Computed values

a-InGaZnO4 cooled at a rate of 3 × 10¹² K/s, hydroxyl's O at interstitial H (charge +1) / LAK with a full core hole on r2SCAN geometries (remark: such values missed their lab check; a learned potential made the glass; most sites include a lasting rearrangement of the glass) / mean O K-edge XAS centroid shift over 15 sites, relative to the same atom in the defect-free structure 0.96 eV / lowest value over 15 sites of the oxygen K-edge X-ray absorption centroid shift, referenced to the same atom without the defect 0.58 eV / first-moment (centroid) shift ΔE of the O K-edge absorption versus the same atom in the defect-free host, highest of 15 sites 1.34 eV / 1σ(ΔE_centroid) for O K-edge absorption over 15 sites 0.23 eV